Computed values

| Compound | Space group | Functional | Result |
|---|---|---|---|
| MgTcB4 | Cmmm | r2SCAN | cell volume per atom 9.5 A^3/atom |
| SrIrAs | P213, no. 198 | r2SCAN | ρ_ph(300 K) along the best-conducting direction (r2SCAN) 42.13 μΩ·cm |
| RBBF (RbBe2(BO3)F2) | R32, no. 155 | r2SCAN | crystal density 2.96 g/cm³; ΔE vs. competing phases -31 meV/atom; cohesive energy 5.80 eV per atom |
| NaSc4Se5 | R3m, no. 160 | r2SCAN+rVV10 | spectral width of the transparent region above the lowest plasmon frequency 0.00 eV; width of the photon-energy interval showing hyperbolic behaviour 0.06 eV; chroma in the L*a*b* color space 19; L* 40; a* (redness/greenness) 6; yellowness (b*) -18 |
| ScAlGe | P4/nmm, no. 129 | r2SCAN | cell volume per atom 17.9 A^3/atom |
| rock-salt yttrium monotelluride | - | r2SCAN | formation energy -1.52 eV per atom |
| YCoC | P42/mmc | r2SCAN+rVV10 | largest atomic magnetic moment 1.28 μ_B; abs(P(E_F)) 0.0 % |
| Ti2AuIn | I4/mmm | r2SCAN | magnetization M 0.57 Bohr magnetons per atom |
| 1T-SnSe2 | P-3m1 | r2SCAN+rVV10 | highest hole effective mass in any crystal direction 1.07 m_0; energy separation to the next band at the valence band maximum 0.46 eV; minimum interband spacing to the next-higher band over near-edge electron states 3.47 eV; minimum VB1–VB2 splitting over states near the VBM 0.00 eV; mean in-plane effective mass of holes m_h* 1.07 m_0 |
| CaHgIn2 | Cmcm, no. 63 | linear response in PBEsol | λ 0.59 |
| Mg2RuGe | P63/mmc, no. 194 | a learned potential, harmonic, on a structure that the potential relaxed and DFT didn't | frequency of the softest zone-centre optic mode with a machine-learning interatomic potential (negative when imaginary) 87 cm⁻¹; ω_max(Γ) (MLIP, no LO-TO splitting) 302 cm⁻¹; phonon ω_min over cell-doubling q (ML potential, < 0 if imaginary) 50 cm⁻¹; phonon ω_max (MLIP) 315 cm⁻¹ |
| BeB2Se4 | I-4, no. 82 | r2SCAN, of the electrons alone | RI 2.654; optical birefringence 0.050 |